{"formula": "HgScInSnS6", "sg": "P2/c", "case": "Ag_i", "xc": "r2SCAN+rVV10", "volume that one added Ag atom takes up [Å³]": 11.7, "change of the cell's net moment with one Ag atom added [μB]": 0.00}
{"formula": "CdIn10SnTe12Se6", "sg": "P1", "case": "Ag_i", "xc": "r2SCAN+rVV10", "volume that one added Ag atom takes up [Å³]": 28.1, "change of the cell's net moment with one Ag atom added [μB]": 0.93}